DFT results

[r2SCAN meta-GGA] FeSi-type MnSi: magnetic moment = 1.01 μB per atom [observed: saturation moment per atom = 0.2 μB (B20, spontaneous moment per Mn; helimagnetic in zero field)]
[r2SCAN+rVV10] BaScGe (P4/nmm, No. 129): magnetic moment = 0.27 μB per atom